{"formula": "zinc-blende ZnS", "sg": "F-43m", "case": "Sn on Zn's site, net spin 1 μB at charge +1 and 0 μB at charge 0", "xc": "HSE06 + one-dimensional multiphonon theory", "remark": "such values missed their lab check badly, and real capture can be far faster", "direct multiphonon capture cross-section at 300 K (hole capture at charge 0) [cm²]": 1.7e-24, "direct multiphonon capture cross-section at 450 K (hole capture at charge 0) [cm²]": 3.5e-22, "direct multiphonon capture coefficient at 300 K (hole capture at charge 0) [cm³/s]": 1.9e-17}
{"formula": "Br/Mo5Si3(110) adlayer system with atomic Br on the Si termination", "case": "1.01 nm² cell", "xc": "RPBE//rev-vdW-DF2", "remark": "not checked against measurements; the surface itself rearranges; at best metastable in rev-vdW-DF2", "mean formation energy per adsorbate (10.9 per nm², against Br2(g)) [eV]": -0.50}
{"formula": "HfZrO4", "sg": "Pc", "case": "C on O's site next to C on O's site, polar orthorhombic phase, Hf and Zr in alternate (001) planes, charge -2, at a 4-fold site of O and a 3-fold site of O, C1 symmetry, local vibrational mode: the 2nd highest of 2, an asymmetric Hf-C-Zr stretch", "xc": "r2SCAN meta-GGA", "remark": "its lab check passed, but had no case like this; may lie within the host's longitudinal optical band", "isotope shift of the harmonic wavenumber (¹⁸O in place of ¹⁶O at a nearby O) [cm-1]": -2.3}
{"formula": "an adlayer of CH on Ru/Si-terminated CsCl-type RuSi(110)", "case": "0.97 nm² cell", "xc": "rev-vdW-DF2", "remark": "not checked against measurements", "mean formation energy per adsorbate (12.3 per nm², against CH4(g) and H2(g)) [eV]": 1.76}
{"formula": "amorphous HfO2 surface with an OH density of 6.7 nm⁻²", "case": "trichloro(cyclopentadienyl)hafnium adsorbed on a full inhibitor layer of (dimethylamino)trimethylsilane (bound by SiMe3(NMe2) + H* → SiC3H9* + C2H7N; 2.5 per nm²), 1.19 nm² cell, gas at 10 Pa", "xc": "transition-state theory on ωB97M-V//r²SCAN+rVV10", "remark": "not checked against measurements; one patch of a glass that a learned potential made; with estimated vibrations", "log10 of the equilibrium fractional coverage by the intact molecule, ignoring reactions (250 °C)": -6.3}
{"formula": "Zr in place of Hf at the 180° domain wall on (100) in polar orthorhombic (Pca21) Hf0.5Zr0.5O2", "case": "with the tetragonal pattern reversed and the polar layers in register, cations ordered in planes that alternate along c, charge 0, defect at (0, 0, 0) of the non-polar parent's cell, one defect per 51 Å² of wall, wall moving with oxygen crossing the cation plane", "xc": "HSE06 on r²SCAN+rVV10 geometries", "remark": "not checked against measurements", "barrier for the wall to step through the defect (easier direction) [eV]": 0.064, "barrier for the wall to step through the defect (harder direction) [eV]": 0.083, "highest overall climb for the wall to pass the defect (easier direction) [eV]": 0.134, "highest overall climb for the wall to pass the defect (harder direction) [eV]": 0.139, "barrier for the same area of wall without the defect [eV]": 0.106}
{"formula": "clean (110) surface of molybdenum", "case": "MoO2Cl2 adsorbed on a full inhibitor layer of trichloro(propyl)silane (bound by Si(nPr)Cl3 → SiC3H7* + 3 Cl*; 2.0 per nm²), less one molecule per cell,, 1.54 nm² cell", "xc": "rev-vdW-DF2//r²SCAN+rVV10", "remark": "not checked against measurements; the inhibitors move aside, over an unknown barrier; the reference layer relaxed to a lower form", "molecular adsorption energy (negative if bound) [eV]": -3.71}
{"formula": "gaseous CoH(CO)3", "case": "name: tricarbonylhydridocobalt", "xc": "ωB97M-V without VV10//ωB97X-D3(BJ)", "dipole moment [D]": 0.49}